Computed values

Task: estimate the r2SCAN+SOC result for Fr2H2Po (space group C2/c).
Answer: valence spin splitting 0.00 meV, valence spin splitting coefficient α 0.00 eV Å, conduction spin splitting 0.00 meV and conduction spin splitting coefficient α 0.00 eV Å

Task: estimate the r²SCAN result for Sc3Mg2In3 (space group Immm).
Answer: largest spin moment within a sphere 0.54 μB